DFT results

[RPBE on r2SCAN geometries] orthorhombic titanium monosilicide (TiSi) (space group Pnma), point defect Sb_Ti (remark: not checked against measurements): solution energy (against bulk Sb and bulk Ti) = 4.78 eV
[optB86b-vdW on r2SCAN geometries] cubic nickel disilicide (NiSi₂) (space group Fm3̄m), point defect Na_Si, rich limits from the elemental reference phases or the onset of spontaneous vacancy formation, neglecting secondary compound phases (remark: not checked against measurements): solution energy (Ni-rich, Na from bulk Na) = 0.54 eV, solution energy (Si-rich, Na from bulk Na) = 1.03 eV